When a neutral indium-on-antimony antisite defect (InSb) in CoNiInSb (space group Pmma) (32-atom cell, from the pure elements) is calculated with r2SCAN meta-GGA (remark: doubtful: it includes the strain energy of another functional's geometry), the energy of formation is 0.52 eV.
When a neutral Nb vacancy in Nb4InTe4Se4 (space group F-43m) (52-atom cell, from the pure elements) is calculated with WC (remark: doubtful: it includes the strain energy of another functional's geometry), the energy of formation is 2.70 eV.
When a neutral missing nickel atom (VNi) in ZrTi2NiSi4 (space group Pm) (32-atom cell, from the pure elements) is calculated with r2SCAN meta-GGA, the energy of formation is 1.24 eV.
When a neutral gallium self-interstitial (Ga_i) in Ga2Al3BAs6 (space group Cm) (72-atom cell, from the pure elements) is calculated with HSE06 hybrid DFT (remark: doubtful: it includes the strain energy of another functional's geometry), the energy of formation is 1.41 eV.
When a neutral missing selenium atom (VSe) (site 3 of 7) in Sn2Pt3S3Se7 (space group P3m1) (45-atom cell, from the pure elements) is calculated with PET-MAD-S 1.6 (machine-learned potential) (remark: doubtful: it includes the strain energy of another functional's geometry), the energy of formation is 1.35 eV.
We ran DFT (PBEsol) on a neutral arsenic-on-gallium antisite defect (AsGa) (site 2 of 3) in Ga3P2As (space group Cc) (36-atom cell, from the pure elements) and found that its energy of formation is 2.35 eV.
We ran HSE06 hybrid DFT on a neutral H interstitial in Cd5HgSSe5 (space group R3) (24-atom cell, from the pure elements) (remark: doubtful: it includes the strain energy of another functional's geometry) and found that its energy of formation is 1.75 eV.
When a neutral Sn vacancy (4-fold site) in Ba2Mg4Sn3Ge (space group P-4m2) (30-atom cell, from the pure elements) is calculated with r2SCAN meta-GGA, the energy of formation is 0.77 eV.
When a neutral zinc-on-arsenic antisite defect (ZnAs) (5-fold site) in Ba2Pd4ZnAs3 (space group P-4m2) (30-atom cell, from the pure elements) is calculated with DFT (PBEsol), the energy of formation is 0.86 eV.
We ran optPBE-vdW on a neutral missing nitrogen atom (VN) in Ba3SnN (space group P6_3/mmc) (30-atom cell, from the pure elements) (remark: doubtful: it includes the strain energy of another functional's geometry) and found that its energy of formation is 0.69 eV.
When a neutral missing aluminum atom (VAl) (4-fold site) in Sr2Pt4CuAl3 (space group P-4m2) (30-atom cell, from the pure elements) is calculated with DFT (PBEsol), the energy of formation is 2.08 eV.
We ran SevenNet-0 (machine-learned potential) on a neutral Ni vacancy (next to 1 Cu and 11 Ni) in Ni8Cu (space group I4/mmm) (27-atom cell, Ni-rich) and found that its energy of formation is 1.21 eV.
We ran HSE06 hybrid DFT on a neutral missing nickel atom (VNi) (site 2 of 3) in Y2MnNi4P3 (space group P-4m2) (40-atom cell, from the pure elements) (remark: doubtful: it includes the strain energy of another functional's geometry) and found that its energy of formation is 1.09 eV.
When a neutral rhodium-on-lanthanum antisite defect (RhLa) in La2Rh3Al (space group R-3m) (24-atom cell, from the pure elements) is calculated with vdW-DF-cx (remark: doubtful: it includes the strain energy of another functional's geometry), the energy of formation is 2.29 eV.
When neutral interstitial argon (Ar_i) in RbCl2 (space group I4/mmm) (30-atom cell, Rb-rich) is calculated with DFT (PBEsol), the energy of formation is 0.15 eV.
When a neutral arsenic-on-bismuth antisite defect (AsBi) in Bi2AsSe (space group R-3m) (28-atom cell, from the pure elements) is calculated with SevenNet-0 (machine-learned potential) (remark: doubtful: it relaxed to a cell whose proportions differ from the given one's by over 8%), the energy of formation is -0.27 eV.